Computed values

At the PET-MAD-S 1.6 (machine-learned potential) level, a (110)-oriented tetragonal silicon(IV) sulfide surface in #122 (7.8 Å thin film) shows a surface formation energy of 0.66 J/m².
At the PBE level, the (010) surface of ScGaN2 in Pmmn (4.5 Å film) shows an ionization energy of 4.07 eV.
At the r²SCAN+rVV10 level, S substituting for Te (next to 2 Hf and 1 Te) in a sheet of HfTe5 (10% S) shows a calculated highest occupied to lowest unoccupied eigenvalue gap of 0.000 eV.
According to r2SCAN, a neutral Li vacancy in LiHg3 in P63/mmc (24-atom cell, Hg-rich) has a formation enthalpy of 0.20 eV.